DFT results

compound; space group; theory; work function Φ [eV]
copper(II) titanate (310) surface; Imm2, no. 44; r2SCAN+U; 6.23